First-principles data

1. bare Ru(0001) against SiOCH (modelled by methylated amorphous SiO2 with 2.8 Si-CH3 and 1.4 OH per nm²), initial uptake of tricarbonyl(1,3-cyclohexadiene)ruthenium after the inhibitor butylphosphonic acid (100 Pa; a full layer wherever it stays), precursor pressure at the surface 10 Pa: transition-state theory on r2SCAN+rVV10 (no better than guessing on published processes) (remark: this method missed its lab check on sticking probabilities; first steps on ideal surfaces, not a film's selectivity; one patch of a glass that a learned potential made; the slab may have a lower form; this approach missed its lab check on selectivity; uptake on Ru(0001) is rough; uptake on SiOCH may be too high) log10 uptake rate on Ru(0001) minus log10 uptake rate on SiOCH at 150 °C -47.7, log10 uptake rate on Ru(0001) minus log10 uptake rate on SiOCH at 250 °C -38.9